Computed values

At the rev-vdW-DF2//r2SCAN+rVV10 level, SOCl2 adsorbed on Si(100)-(2×1), with one Cl on each dimer atom (coverage 0.85 per nm², reacted: split into SCl2 (unbound) and O (on Si), 1 S-O bond opened) (remark: not checked against measurements; other products may be lower) shows a reaction energy for chemisorption from the gas, with reaction at the surface (negative = exothermic) of -2.28 eV.